DFT results

We ran r2SCAN on Sc at the B position in cubic BAs (net charge 0 e) (remark: such values missed their lab check; one k-point can split like atoms by about 0.3 eV) and found that its initial-state As 3d core-level binding-energy shift relative to the perfect crystal (single atom 2.4 Å from the defect center, lower value of the 2 inequivalent sites at that distance) is -0.84 eV, its average initial-state As 3d core-level shift (CLS, binding-energy scale) from pristine bulk for 3 atoms in the shell 2.4 Å from the defect center, higher in value of the shell's 2 environments is -0.69 eV and its initial-state contribution to the As 3d XPS binding-energy shift from the pristine crystal, averaged over 3 atoms 3.5 Å from the defect centre is 0.34 eV.